{"compound": "Ti-Nb-Os compound TiNbOs2", "space_group": "#225", "method": "GGA-PBE", "compression modulus [GPa]": 258}
{"compound": "tungsten technetium carbide WTc2C3", "space_group": "#189", "method": "r²SCAN", "compression modulus [GPa]": 395}
{"compound": "scandium titanium beryllium silicide ScTiBe2Si2", "space_group": "#164", "method": "r²SCAN", "compression modulus [GPa]": 120}
{"compound": "Zr-Ti-In compound ZrTiIn2", "space_group": "#123", "method": "r²SCAN", "compression modulus [GPa]": 96}
{"compound": "beryllium manganese oxide Be2MnO4", "space_group": "#12", "method": "r2SCAN+U", "compression modulus [GPa]": 188}
{"compound": "gold scandium fluoride Au2Sc3F15", "space_group": "#2", "method": "r2SCAN+rVV10", "compression modulus [GPa]": 26}
{"compound": "Na-Pd compound NaPd8", "space_group": "#139", "method": "r²SCAN", "compression modulus [GPa]": 141}
{"compound": "KLaO2", "space_group": "P63/mmc", "method": "r2SCAN+rVV10", "compression modulus [GPa]": 73}